Computed values

optB88-vdW//r2SCAN+rVV10 predicts that the reaction [C6H5N]H* + Ru(EtCp)2 → [C6H5N]Ru(EtCp)* + EtCpH (Ru(EtCp)2 = bis(ethylcyclopentadienyl)ruthenium) at a full inhibitor layer of aniline (bound by aniline → C6H6N* + H*; 1.7 per nm²) on clean, unfunctionalized surface of amorphous HfO$_{2}$ (lateral cell area: 1.19 nm²) (remark: not checked against measurements; crowded by its periodic images; one patch of a glass that a learned potential made) has a surface reaction barrier starting from the adsorbed state of 3.22 eV.
optB88-vdW//r2SCAN+rVV10 gives the reaction [C5H7O2]* + Mo(C6H6)2 → [C5H7O2]Mo(C6H6)* + C6H6 at a full inhibitor layer of acetylacetone (enol) (bound by Hacac → C5H7O2* + ½ H2; 3.4 per nm²), less one molecule per cell, on bare TiN(100) (1.78 nm² cell) (remark: not checked against measurements; its electronic state is in doubt; the top may be a constrained point on the way into the layer) a surface reaction barrier starting from the adsorbed state of 1.26 eV.